Relaxed structures from a DFT study of Rh on Zr's site in HfZrO4 (P-1)

They can include metastable forms and reference structures, such as a clean host or a free molecule. Learned potentials proposed many of the starting structures, and made any amorphous part.

A periodic cell (Hf12O48RhZr11, charge -5), relaxed in r2SCAN with forces of up to 0.22 eV/Å left:
72
Lattice="-6.0065 5.1987 -5.2178 -6.0416 -5.2094 -5.2139 -3.3502 0.0228 10.493" pbc="T T T"
Rh -9.635 1.058 -7.522
O -8.437 -0.995 -6.985
Hf -7.336 -2.399 -6.306
Hf -7.42 2.766 -6.291
O -8.996 1.711 -5.777
O -6.325 -3.97 -5.185
O -10.991 -1.387 -5.172
O -6.235 1.248 -5.053
O -11.487 1.387 -4.915
O -8.091 3.485 -4.352
O -8.091 -1.778 -4.343
Hf -9.839 -2.79 -4.119
Hf -9.799 2.339 -4.064
Zr -12.006 -0.213 -3.698
Zr -6.903 -0.251 -3.642
O -8.605 0.87 -3.293
O -5.447 3.708 -2.765
O -5.314 -1.309 -2.685
O -6.178 -3.715 -2.639
O -10.417 -1.338 -2.648
O -10.916 1.327 -2.388
O -5.813 1.305 -2.427
O -2.479 -0.842 -1.771
O -7.604 -0.898 -1.701
O -12.717 -0.84 -1.705
O -7.63 4.346 -1.724
Zr -4.239 0.204 -1.483
Zr -14.449 0.243 -1.398
Zr -9.334 0.204 -1.398
Hf -6.389 -2.478 -1.067
Hf -6.398 2.871 -1.051
O -8.192 -3.453 -0.753
O -3.055 1.736 -0.789
O -8.144 1.749 -0.741
O -9.988 -1.305 -0.074
O -4.854 -1.285 -0.075
O -5.369 1.237 0.142
O -10.494 1.317 0.194
O -12.276 -1.891 0.909
O -7.211 -1.727 0.884
O -7.251 3.503 0.864
O -13.31 0.489 0.998
Hf -8.916 2.395 1.148
Hf -8.932 -2.796 1.158
Zr -6.009 -0.228 1.541
Zr -0.808 -0.208 1.542
Zr -11.366 -0.148 1.706
O -7.801 -4.374 1.821
O -2.692 0.811 1.793
O -7.707 0.883 1.81
O -9.558 3.883 2.518
O -4.444 -1.369 2.55
O -9.456 -1.349 2.565
O -10.091 -3.835 2.746
O -9.905 1.386 2.822
O -4.933 1.399 2.762
O -6.657 -0.758 3.496
Zr -3.318 0.247 3.722
Zr -8.462 0.217 3.764
O -7.399 -3.221 4.21
Hf -5.573 -2.369 4.171
Hf -5.535 2.835 4.211
O -7.282 1.774 4.434
O -3.985 -1.257 5.141
O -9.13 3.889 5.117
O -9.154 -1.239 5.198
O -4.462 1.272 5.365
O -6.319 -1.705 6.027
Hf -8.049 -2.826 6.346
Hf -8.037 2.405 6.37
Zr -5.118 -0.211 6.785
O -6.884 0.847 7.06

A periodic cell (Hf12O48RhZr11, charge -4, atomic moments summing to 1 μB), relaxed in r2SCAN with forces of up to 0.20 eV/Å left:
72
Lattice="-6.0065 5.1987 -5.2178 -6.0416 -5.2094 -5.2139 -3.3502 0.0228 10.493" pbc="T T T"
Rh -9.846 0.824 -7.395
O -8.334 -0.78 -6.959
Hf -7.357 -2.365 -6.324
Hf -7.386 2.796 -6.261
O -9.002 1.753 -5.811
O -6.332 -3.932 -5.179
O -10.993 -1.375 -5.18
O -6.238 1.243 -5.065
O -11.486 1.391 -4.905
O -8.093 -1.768 -4.374
O -8.085 3.491 -4.342
Hf -9.843 -2.776 -4.128
Hf -9.791 2.339 -4.07
Zr -12.01 -0.211 -3.695
Zr -6.806 4.987 -3.672
Zr -6.898 -0.262 -3.647
O -8.6 0.861 -3.309
O -5.446 3.68 -2.765
O -10.419 -1.343 -2.653
O -5.296 -1.342 -2.691
O -6.017 -3.764 -2.598
O -10.906 1.336 -2.385
O -5.811 1.281 -2.432
O -2.48 -0.855 -1.77
O -7.603 -0.911 -1.719
O -12.711 -0.836 -1.693
O -7.62 4.349 -1.732
Zr -4.237 0.198 -1.487
Zr -9.331 0.201 -1.411
Zr -14.441 0.251 -1.386
Hf -6.379 -2.468 -1.05
Hf -6.4 2.863 -1.047
O -3.079 1.797 -0.85
O -8.179 -3.451 -0.76
O -8.15 1.744 -0.739
O -10.019 -1.288 -0.066
O -4.862 -1.28 -0.074
O -5.36 1.238 0.146
O -10.507 1.308 0.192
O -12.261 -1.917 0.95
O -7.216 -1.715 0.877
O -7.254 3.504 0.865
O -13.32 0.452 0.96
Hf -8.925 2.404 1.147
Hf -8.93 -2.8 1.155
Zr -6.019 -0.219 1.552
Zr -11.388 -0.147 1.619
O -7.8 -4.364 1.836
O -2.651 0.847 1.79
O -7.735 0.89 1.828
O -9.469 -1.354 2.55
O -4.448 -1.356 2.543
O -9.546 3.889 2.541
O -10.103 -3.831 2.752
O -9.997 1.406 2.796
O -4.926 1.398 2.756
O -6.675 -0.749 3.518
Zr -8.5 0.224 3.746
Zr -3.308 0.251 3.715
O -7.389 -3.212 4.227
Hf -5.565 -2.359 4.163
Hf -5.541 2.821 4.204
O -7.302 1.788 4.428
O -3.985 -1.253 5.144
O -9.136 3.9 5.138
O -9.127 -1.26 5.198
O -4.453 1.272 5.36
O -6.276 -1.784 6.085
Hf -8.029 -2.835 6.317
Hf -8.037 2.374 6.376
Zr -5.102 -0.207 6.791
O -6.889 0.809 7.038

A periodic cell (Hf12O48RhZr11, charge +5), relaxed in r2SCAN with forces of up to 0.46 eV/Å left:
72
Lattice="-6.0065 5.1987 -5.2178 -6.0416 -5.2094 -5.2139 -3.3502 0.0228 10.493" pbc="T T T"
O -8.585 -1.059 -7.154
Rh -10.093 -0.04 -6.791
O -11.614 1.112 -6.478
Hf -7.287 -2.468 -6.252
O -9.151 1.239 -5.864
O -10.829 -1.185 -5.377
O -6.256 1.271 -5.158
O -11.633 1.383 -5.043
O -6.212 -3.927 -4.939
O -8.181 3.43 -4.551
O -8.123 -1.677 -4.48
Hf -9.792 -2.807 -4.114
Hf -9.898 2.477 -4.085
Zr -6.925 -0.201 -3.751
Zr -12.131 -0.268 -3.624
O -8.658 0.962 -3.492
O -5.456 -1.523 -2.721
O -10.482 -1.339 -2.737
O -5.24 3.971 -2.704
O -10.997 1.404 -2.56
O -5.791 1.382 -2.526
O -2.594 -1.052 -1.863
O -7.605 4.301 -1.873
O -12.791 -0.922 -1.764
O -7.716 -0.75 -1.847
Zr -4.208 0.212 -1.525
Zr -9.451 0.258 -1.537
Zr -14.461 0.222 -1.413
Hf -6.456 2.794 -1.089
Hf -6.642 -2.161 -1.002
O -8.21 -3.402 -0.763
O -2.965 1.664 -0.767
O -8.192 1.773 -0.847
O -4.932 -1.257 -0.09
O -10.059 -1.239 -0.1
O -10.506 1.319 0.103
O -5.329 1.35 0.112
O -12.404 -1.668 0.821
O -7.315 -1.578 0.822
O -7.179 3.472 0.763
Hf -8.928 2.422 1.069
Hf -8.95 -2.794 1.16
Zr -1.002 -0.328 1.435
Zr -11.132 -0.199 1.474
Zr -6.025 -0.119 1.555
O -7.761 0.966 1.845
O -2.531 0.952 1.836
O -7.778 -4.294 1.872
O -13.023 0.898 2.006
O -9.647 -1.342 2.54
O -4.417 -1.3 2.518
O -9.538 3.827 2.553
O -10.155 1.325 2.736
O -4.88 1.364 2.754
O -10.055 -3.889 2.853
O -6.765 -0.865 3.417
Zr -8.476 0.236 3.714
Zr -3.314 0.261 3.752
Hf -5.546 -2.324 4.123
Hf -10.617 2.813 4.115
Hf -5.532 2.795 4.164
O -7.236 -3.476 4.478
O -7.244 1.707 4.493
O -9.097 -1.265 5.141
O -3.97 -1.228 5.129
O -9.162 3.901 5.143
O -4.461 1.33 5.406
O -6.276 -1.671 6
Hf -7.948 -2.671 6.264
Hf -7.997 2.37 6.322
Zr -5.077 -0.188 6.785
O -6.829 0.895 7.096

A periodic cell (Hf12O48RhZr11, charge -2, atomic moments summing to 1 μB), relaxed in r2SCAN with forces of up to 0.17 eV/Å left:
72
Lattice="-6.0065 5.1987 -5.2178 -6.0416 -5.2094 -5.2139 -3.3502 0.0228 10.493" pbc="T T T"
Rh -10.15 0.179 -7.012
O -8.418 -0.872 -6.948
Hf -7.346 -2.398 -6.267
Hf -7.384 2.778 -6.265
O -9.096 1.759 -6.03
O -6.258 -3.947 -5.087
O -10.952 -1.356 -5.143
O -6.241 1.254 -5.074
O -11.514 1.395 -4.88
O -8.075 3.43 -4.376
O -8.064 -1.793 -4.335
Hf -9.832 -2.795 -4.081
Hf -9.81 2.321 -4.129
Zr -12.001 -0.213 -3.653
Zr -6.848 4.965 -3.652
Zr -6.902 -0.247 -3.645
O -8.625 0.842 -3.37
O -5.295 -1.375 -2.682
O -5.285 3.784 -2.694
O -10.418 -1.367 -2.605
O -5.836 -3.867 -2.476
O -10.904 1.32 -2.382
O -5.805 1.34 -2.446
O -2.481 -0.858 -1.764
O -7.602 4.311 -1.755
O -12.746 -0.863 -1.7
O -7.59 -0.893 -1.723
Zr -4.222 0.22 -1.471
Zr -14.485 0.226 -1.442
Zr -9.316 0.217 -1.421
Hf -6.398 -2.457 -1.023
Hf -6.385 2.858 -1.001
O -8.185 -3.46 -0.762
O -3.043 1.756 -0.781
O -8.114 1.736 -0.737
O -4.875 -1.271 -0.075
O -10.024 -1.269 -0.013
O -10.442 1.292 0.181
O -5.349 1.251 0.167
O -12.317 -1.798 0.913
O -7.233 -1.708 0.864
O -7.236 3.506 0.862
Hf -8.905 2.394 1.144
Hf -8.918 -2.817 1.158
O -12.838 0.886 1.487
Zr -11.179 -0.218 1.613
Zr -6.009 -0.234 1.564
O -7.8 -4.362 1.843
O -2.614 0.834 1.818
O -7.734 0.892 1.864
O -4.438 -1.385 2.531
O -9.499 -1.369 2.587
O -9.554 3.85 2.561
O -10.09 -3.843 2.797
O -10.052 1.357 2.802
O -4.911 1.364 2.78
O -6.701 -0.828 3.501
Zr -3.316 0.225 3.737
Zr -8.467 0.225 3.772
Hf -5.56 -2.389 4.184
Hf -5.539 2.825 4.213
O -7.352 -3.35 4.357
O -7.271 1.754 4.472
O -9.115 -1.261 5.204
O -3.988 -1.264 5.151
O -9.101 3.933 5.189
O -4.455 1.284 5.391
O -6.31 -1.717 6.081
Hf -8.047 -2.794 6.364
Hf -8.026 2.385 6.383
Zr -5.116 -0.212 6.8
O -6.864 0.862 7.081

A periodic cell (Hf12O48RhZr11, charge -2, atomic moments summing to 0.9 μB), relaxed in r2SCAN with forces of up to 0.16 eV/Å left:
72
Lattice="-6.0065 5.1987 -5.2178 -6.0416 -5.2094 -5.2139 -3.3502 0.0228 10.493" pbc="T T T"
O -8.42 -0.801 -6.898
Hf -7.346 -2.395 -6.292
Hf -7.314 2.856 -6.294
O -9.059 1.944 -6.086
Rh -9.932 0.169 -5.943
O -10.985 -1.441 -5.256
O -6.269 -3.94 -5.152
O -6.26 1.274 -5.096
O -11.436 1.3 -5.031
O -8.109 -1.772 -4.372
O -8.059 3.495 -4.386
Hf -9.837 -2.855 -4.102
Hf -9.764 2.418 -4.146
Zr -12.044 -0.243 -3.68
Zr -6.892 -0.248 -3.674
O -8.617 0.872 -3.424
O -5.439 3.702 -2.762
O -10.446 -1.366 -2.684
O -5.278 -1.35 -2.695
O -6.007 -3.75 -2.595
O -5.825 1.275 -2.456
O -10.927 1.335 -2.447
O -7.627 -0.898 -1.768
O -2.444 -0.797 -1.778
O -12.749 -0.854 -1.74
O -7.638 4.336 -1.737
Zr -14.495 0.249 -1.48
Zr -9.366 0.205 -1.472
Zr -4.228 0.207 -1.49
Hf -6.433 -2.444 -1.098
Hf -6.449 2.817 -1.098
O -8.216 -3.445 -0.787
O -8.178 1.727 -0.782
O -3.05 1.763 -0.812
O -10.039 -1.271 -0.065
O -4.897 -1.283 -0.088
O -5.366 1.23 0.142
O -10.499 1.283 0.159
O -7.221 -1.752 0.848
O -7.232 3.462 0.842
O -12.337 -1.785 0.893
Hf -8.952 -2.795 1.119
Hf -8.932 2.384 1.116
Zr -6.035 -0.241 1.54
Zr -11.271 -0.17 1.633
Zr -0.801 -0.193 1.583
O -12.919 0.863 1.686
O -7.777 -4.331 1.808
O -2.657 0.823 1.797
O -7.767 0.863 1.82
O -4.452 -1.366 2.518
O -9.542 3.874 2.52
O -9.559 -1.351 2.56
O -10.079 -3.823 2.748
O -10.046 1.399 2.778
O -4.948 1.367 2.76
O -6.737 -0.846 3.483
Zr -8.494 0.228 3.749
Zr -3.34 0.229 3.723
Hf -5.579 -2.391 4.174
Hf -5.563 2.825 4.188
O -7.327 -3.399 4.398
O -7.295 1.763 4.434
O -4.007 -1.27 5.131
O -9.07 3.962 5.146
O -9.133 -1.256 5.186
O -4.482 1.286 5.363
O -6.315 -1.735 6.084
Hf -8.059 -2.839 6.393
Hf -8.047 2.395 6.371
Zr -5.141 -0.207 6.769
O -6.877 0.873 7.057

A periodic cell (Hf12O48RhZr11, charge -4, atomic moments summing to 1.1 μB), relaxed in r2SCAN with forces of up to 0.14 eV/Å left:
72
Lattice="-6.0065 5.1987 -5.2178 -6.0416 -5.2094 -5.2139 -3.3502 0.0228 10.493" pbc="T T T"
Rh -10.029 0.504 -7.186
O -8.361 -0.823 -6.936
Hf -7.321 -2.39 -6.327
Hf -7.323 2.797 -6.262
O -8.988 1.815 -5.906
O -6.32 -3.947 -5.156
O -10.972 -1.399 -5.19
O -6.221 1.219 -5.073
O -11.461 1.361 -4.918
O -8.068 -1.795 -4.373
O -8.053 3.46 -4.339
Hf -9.816 -2.801 -4.127
Hf -9.758 2.31 -4.106
Zr -11.997 -0.246 -3.7
Zr -6.805 4.957 -3.675
Zr -6.869 -0.295 -3.641
O -8.588 0.825 -3.34
O -10.39 -1.371 -2.664
O -5.262 -1.397 -2.669
O -5.377 3.693 -2.75
O -5.957 -3.812 -2.59
O -10.9 1.301 -2.39
O -5.788 1.27 -2.44
O -2.444 -0.856 -1.76
O -12.678 -0.891 -1.728
O -7.579 -0.933 -1.722
O -7.598 4.314 -1.741
Zr -4.21 0.172 -1.485
Zr -9.329 0.169 -1.413
Zr -14.348 0.252 -1.354
Hf -6.361 -2.484 -1.039
Hf -6.387 2.83 -1.042
O -8.151 -3.487 -0.752
O -3.052 1.766 -0.847
O -8.132 1.706 -0.744
O -9.982 -1.334 -0.079
O -4.847 -1.295 -0.067
O -5.34 1.215 0.152
O -10.49 1.277 0.18
O -13.234 0.47 0.641
O -7.241 3.466 0.848
O -7.194 -1.738 0.891
O -12.244 -1.931 0.961
Hf -8.925 2.364 1.143
Hf -8.921 -2.815 1.178
Zr -5.997 -0.24 1.569
Zr -11.504 -0.11 1.649
O -7.774 -4.396 1.832
O -2.626 0.824 1.798
O -7.729 0.867 1.842
O -4.429 -1.398 2.537
O -9.461 -1.372 2.582
O -9.519 3.847 2.553
O -10.083 -3.857 2.755
O -10.036 1.374 2.791
O -4.893 1.373 2.762
O -6.62 -0.718 3.554
Zr -8.486 0.194 3.746
Zr -3.292 0.223 3.728
O -7.442 -3.105 4.126
Hf -5.564 -2.397 4.157
Hf -5.509 2.79 4.212
O -7.29 1.779 4.434
O -3.979 -1.279 5.148
O -9.097 -1.285 5.229
O -9.096 3.891 5.168
O -4.431 1.245 5.372
O -6.245 -1.887 6.138
Hf -8.022 -2.901 6.328
Hf -8.01 2.347 6.376
Zr -5.072 -0.24 6.803
O -6.873 0.764 7.028

A periodic cell (Hf12O48RhZr11, charge -4, atomic moments summing to 1.1 μB), relaxed in r2SCAN with forces of up to 0.21 eV/Å left:
72
Lattice="-6.0065 5.1987 -5.2178 -6.0416 -5.2094 -5.2139 -3.3502 0.0228 10.493" pbc="T T T"
Rh -9.995 0.649 -7.265
O -8.367 -0.767 -6.955
Hf -7.35 -2.344 -6.328
Hf -7.359 2.833 -6.267
O -9.007 1.832 -5.879
O -6.343 -3.903 -5.166
O -10.997 -1.351 -5.188
O -6.244 1.264 -5.072
O -11.488 1.408 -4.917
O -8.096 -1.746 -4.378
O -8.082 3.506 -4.342
Hf -9.844 -2.754 -4.133
Hf -9.787 2.358 -4.099
Zr -12.018 -0.196 -3.7
Zr -6.896 -0.249 -3.648
O -8.61 0.874 -3.334
O -5.425 3.724 -2.761
O -10.415 -1.323 -2.66
O -5.291 -1.34 -2.678
O -6.001 -3.757 -2.598
O -5.812 1.312 -2.441
O -10.916 1.354 -2.393
O -2.473 -0.819 -1.765
O -7.605 -0.886 -1.722
O -12.702 -0.83 -1.714
O -7.624 4.368 -1.737
Zr -4.236 0.218 -1.488
Zr -9.347 0.22 -1.415
Zr -14.394 0.287 -1.355
Hf -6.387 -2.441 -1.046
Hf -6.409 2.881 -1.045
O -3.08 1.817 -0.853
O -8.182 -3.431 -0.758
O -8.156 1.761 -0.746
O -10.025 -1.267 -0.068
O -4.871 -1.254 -0.073
O -5.365 1.26 0.146
O -10.516 1.329 0.18
O -13.297 0.484 0.74
O -7.218 -1.693 0.886
O -7.263 3.518 0.854
O -12.266 -1.897 0.959
Hf -8.942 2.417 1.143
Hf -8.939 -2.776 1.17
Zr -0.821 -0.193 1.537
Zr -6.021 -0.192 1.561
Zr -11.478 -0.086 1.625
O -7.8 -4.346 1.836
O -7.749 0.911 1.832
O -2.654 0.871 1.792
O -4.45 -1.343 2.536
O -9.48 -1.328 2.568
O -9.544 3.898 2.55
O -10.107 -3.811 2.753
O -10.041 1.42 2.787
O -4.923 1.421 2.757
O -6.656 -0.688 3.54
Zr -8.509 0.243 3.744
Zr -3.316 0.272 3.72
O -7.434 -3.105 4.164
Hf -5.577 -2.342 4.157
Hf -5.54 2.838 4.209
O -7.315 1.823 4.426
O -3.996 -1.228 5.146
O -9.123 -1.239 5.214
O -9.131 3.928 5.155
O -4.456 1.294 5.366
O -6.269 -1.816 6.121
Hf -8.035 -2.845 6.325
Hf -8.037 2.394 6.373
Zr -5.098 -0.19 6.8
O -6.897 0.813 7.028

A periodic cell (Hf12O48RhZr11, charge -5), relaxed in r2SCAN with forces of up to 0.14 eV/Å left:
72
Lattice="-6.0065 5.1987 -5.2178 -6.0416 -5.2094 -5.2139 -3.3502 0.0228 10.493" pbc="T T T"
O -8.508 -0.996 -7.069
Rh -10.149 1.238 -6.959
Hf -7.349 2.807 -6.277
O -8.664 1.454 -5.67
O -6.361 -3.919 -5.199
O -11.001 -1.39 -5.196
O -6.135 1.26 -5.059
O -11.433 1.359 -4.939
O -8.106 -1.719 -4.407
O -8.129 3.548 -4.432
Hf -9.821 -2.778 -4.14
Hf -9.759 2.313 -4.121
Zr -12.021 -0.237 -3.703
Zr -6.906 -0.216 -3.666
Zr -6.796 4.975 -3.714
O -8.561 0.94 -3.218
O -5.439 3.692 -2.794
O -6.022 -3.784 -2.669
O -10.406 -1.326 -2.681
O -5.324 -1.281 -2.726
O -10.906 1.331 -2.41
O -5.788 1.301 -2.422
O -2.479 -0.873 -1.801
O -7.628 4.305 -1.779
O -7.597 -0.912 -1.743
O -12.689 -0.841 -1.73
Zr -4.224 0.207 -1.495
Zr -9.341 0.193 -1.392
Zr -14.38 0.29 -1.362
Hf -6.348 -2.439 -1.078
Hf -6.399 2.854 -1.061
Hf -11.534 -2.358 -1.001
O -3.046 1.738 -0.812
O -8.11 -3.502 -0.747
O -8.139 1.712 -0.703
O -9.895 -1.371 -0.127
O -4.842 -1.257 -0.07
O -5.356 1.242 0.152
O -10.54 1.285 0.187
O -13.401 0.482 0.726
O -7.271 3.498 0.845
O -12.255 -1.804 0.884
O -7.17 -1.719 0.875
Hf -8.942 2.368 1.137
Hf -8.92 -2.773 1.165
Zr -5.987 -0.213 1.557
O -7.772 -4.359 1.833
Zr -11.727 0.081 1.791
O -7.731 0.893 1.848
O -2.62 0.873 1.806
O -4.421 -1.374 2.522
O -9.531 3.857 2.526
O -9.391 -1.377 2.623
O -10.087 -3.841 2.736
O -10.06 1.367 2.795
O -4.888 1.405 2.753
O -6.617 -0.705 3.535
Zr -3.283 0.259 3.717
Zr -8.469 0.219 3.75
Hf -5.555 -2.367 4.143
Hf -10.676 -2.347 4.139
O -7.409 -3.12 4.155
O -7.246 1.799 4.421
O -3.976 -1.266 5.133
O -9.123 3.902 5.114
O -9.139 -1.241 5.205
O -4.431 1.268 5.362
O -6.269 -1.802 6.087
Hf -8.057 -2.825 6.343
Hf -7.97 2.404 6.36
Zr -5.076 -0.221 6.784
O -6.838 0.848 7.044

A periodic cell (Hf12O48RhZr11, charge -2, atomic moments summing to 1 μB), relaxed in r2SCAN with forces of up to 0.15 eV/Å left:
72
Lattice="-6.0065 5.1987 -5.2178 -6.0416 -5.2094 -5.2139 -3.3502 0.0228 10.493" pbc="T T T"
O -8.407 -0.874 -6.972
Rh -10.137 0.18 -7.049
Hf -7.341 -2.411 -6.296
Hf -7.373 2.764 -6.292
O -9.091 1.75 -6.063
O -10.946 -1.373 -5.166
O -6.26 -3.961 -5.117
O -6.235 1.237 -5.101
O -11.503 1.375 -4.91
O -8.055 -1.81 -4.361
O -8.064 3.412 -4.4
Hf -9.802 2.306 -4.155
Hf -9.825 -2.808 -4.107
Zr -6.893 -0.262 -3.669
Zr -11.994 -0.229 -3.676
Zr -6.839 4.951 -3.675
O -8.619 0.823 -3.398
O -5.288 -1.393 -2.705
O -5.271 3.775 -2.716
O -10.408 -1.382 -2.628
O -5.83 -3.878 -2.506
O -5.797 1.328 -2.471
O -10.897 1.306 -2.409
O -2.467 -0.864 -1.781
O -7.591 4.3 -1.777
O -12.73 -0.867 -1.711
O -7.58 -0.907 -1.745
Zr -14.474 0.214 -1.463
Zr -4.216 0.2 -1.497
Zr -9.309 0.201 -1.448
Hf -6.389 -2.472 -1.045
Hf -6.378 2.843 -1.025
O -8.178 -3.471 -0.789
O -8.111 1.723 -0.763
O -3.043 1.75 -0.817
O -4.867 -1.286 -0.097
O -10.015 -1.283 -0.034
O -5.341 1.233 0.142
O -10.441 1.275 0.154
O -7.222 -1.73 0.848
O -7.226 3.483 0.845
O -12.295 -1.841 0.9
Hf -8.912 -2.833 1.136
Hf -8.9 2.38 1.119
O -12.879 0.812 1.401
Zr -6.002 -0.248 1.542
Zr -11.183 -0.232 1.585
O -7.794 -4.384 1.816
O -2.609 0.817 1.79
O -7.735 0.869 1.836
O -4.431 -1.401 2.507
O -9.543 3.834 2.543
O -9.492 -1.385 2.564
O -10.085 -3.859 2.769
O -10.053 1.343 2.769
O -4.903 1.35 2.754
O -6.685 -0.826 3.493
Zr -8.463 0.21 3.746
Zr -3.307 0.208 3.713
Hf -5.554 -2.406 4.161
Hf -5.532 2.805 4.19
O -7.356 -3.343 4.315
O -7.274 1.753 4.439
O -3.98 -1.279 5.13
O -9.107 -1.277 5.182
O -9.094 3.916 5.168
O -4.447 1.265 5.363
O -6.289 -1.764 6.078
Hf -8.042 -2.811 6.335
Hf -8.017 2.369 6.359
Zr -5.107 -0.229 6.777
O -6.867 0.826 7.043

A periodic cell (Hf24O96RhZr23, charge -1), relaxed in r2SCAN:
144
Lattice="4.2063 -10.4216 -5.2528 -4.2767 -10.3946 5.2606 -6.9153 -0.0147 -10.4522" pbc="T T T"
Zr -3.582 -10.642 -14.158
O -2.502 -9.102 -12.945
O -4.328 -11.309 -12.275
Rh -0.84 -10.325 -12.256
O -4.31 -6.111 -12.268
Hf -3.12 -12.764 -11.537
Hf -3.106 -7.656 -11.534
O -4.866 -13.881 -11.26
O -4.875 -8.683 -11.257
O -6.741 -16.894 -10.561
O -6.722 -11.695 -10.564
O -1.592 -11.622 -10.587
O -6.723 -6.49 -10.568
O -6.681 -1.287 -10.561
O -2.216 -8.98 -10.163
O -3.932 -17.352 -9.654
O -3.913 -12.139 -9.658
O -3.949 -6.897 -9.664
Hf -5.617 -13.228 -9.373
Hf -0.51 -8.099 -9.415
Hf -5.616 -8.021 -9.364
Hf -5.581 -2.835 -9.372
Hf -5.656 -18.428 -9.339
Zr -2.701 -10.603 -8.964
Zr -2.695 -5.454 -8.952
Zr -7.862 -15.845 -8.913
Zr -2.73 -15.839 -8.946
Zr -7.851 -10.636 -8.922
Zr -7.831 -5.43 -8.923
O -4.459 -14.74 -8.658
O 0.694 -9.561 -8.66
O -4.476 -9.537 -8.646
O -4.416 -4.325 -8.648
O -1.124 -11.775 -7.96
O -1.124 -6.595 -7.975
O -6.174 -1.381 -7.956
O -6.279 -16.98 -7.945
O -6.266 -11.77 -7.948
O -6.256 -6.558 -7.944
O -6.766 -14.264 -7.711
O -1.642 -14.263 -7.732
O -6.772 -9.055 -7.703
O -1.594 -9.089 -7.677
O -6.73 -3.841 -7.717
O -3.466 -16.498 -7.034
O -8.571 -11.286 -7.003
O -3.438 -11.288 -7.019
O 1.709 -11.302 -7.035
O -8.558 -6.082 -7.005
O -3.42 -6.091 -7.018
Zr -5.187 -15.394 -6.732
Zr -5.163 -10.187 -6.742
Zr -0.021 -10.198 -6.739
Zr -5.146 -4.976 -6.738
Hf -2.366 -18.062 -6.324
Hf -7.394 -12.797 -6.3
Hf -2.269 -12.795 -6.324
Hf -7.39 -7.592 -6.293
Hf -2.244 -7.604 -6.315
O -4.075 -19.153 -6.051
O -9.11 -13.878 -6.012
O -3.985 -13.88 -6.028
O -9.108 -8.669 -5.999
O -3.968 -8.67 -6.025
O 1.172 -8.678 -6.036
O -3.951 -3.466 -6.027
O -0.736 -16.916 -5.355
O -5.853 -16.867 -5.331
O -5.82 -11.693 -5.326
O -0.696 -11.699 -5.341
O -5.816 -6.477 -5.331
O -0.678 -6.494 -5.348
O -6.311 -14.323 -5.092
O -1.178 -14.35 -5.116
O -6.29 -9.127 -5.096
O -1.149 -9.137 -5.09
O -6.268 -3.904 -5.097
O -1.131 -3.947 -5.113
O -3.064 -17.377 -4.447
O -3.011 -12.155 -4.413
O 2.122 -12.158 -4.429
O -8.149 -12.14 -4.408
O -2.999 -6.949 -4.412
O 2.131 -6.944 -4.444
O -2.959 -1.766 -4.406
Hf -4.73 -13.233 -4.128
Hf 0.396 -13.232 -4.149
Hf -4.722 -8.02 -4.126
Hf 0.416 -8.025 -4.141
Hf -4.707 -2.784 -4.137
Zr -1.85 -15.864 -3.727
Zr -6.931 -10.648 -3.684
Zr -1.82 -10.636 -3.699
Zr -1.815 -5.426 -3.703
O -3.572 -14.755 -3.431
O 1.562 -14.741 -3.439
O -8.646 -9.495 -3.435
O -3.549 -9.534 -3.42
O 1.589 -9.534 -3.438
O -3.548 -4.329 -3.427
O -0.259 -16.972 -2.738
O -5.339 -11.774 -2.715
O -0.236 -11.771 -2.73
O -5.37 -6.564 -2.724
O -0.227 -6.564 -2.731
O -0.762 -19.46 -2.489
O -5.866 -14.263 -2.477
O -0.747 -14.261 -2.499
O -5.849 -9.064 -2.485
O -0.72 -9.054 -2.485
O -0.706 -3.854 -2.496
O -2.57 -16.503 -1.804
O -7.6 -11.3 -1.771
O -2.539 -11.281 -1.779
O -2.538 -6.081 -1.788
Zr -4.295 -15.401 -1.507
Zr 0.847 -15.374 -1.515
Zr -4.275 -10.187 -1.497
Zr 0.864 -10.182 -1.517
Zr -4.277 -4.988 -1.506
Zr 0.891 -4.995 -1.524
Hf -1.39 -17.995 -1.077
Hf -6.497 -12.804 -1.051
Hf -1.375 -12.8 -1.08
Hf -1.364 -7.59 -1.079
Hf -1.336 -2.391 -1.075
O -3.095 -13.879 -0.794
O -3.08 -8.669 -0.791
O -3.062 -3.469 -0.794
O -4.922 -11.688 -0.087
O -0.302 -19.524 0.133
O -0.28 -14.324 0.119
O -5.403 -9.135 0.139
O -0.279 -9.123 0.125
O -0.24 -3.925 0.119
O -2.124 -12.149 0.823
O -2.12 -6.933 0.818
Hf -3.845 -13.22 1.113
Hf -3.841 -8.011 1.101
Zr -6.069 -10.627 1.549
O -2.676 -14.732 1.816
O -2.669 -9.526 1.813
O -4.475 -11.759 2.528
Zr -3.385 -10.17 3.739
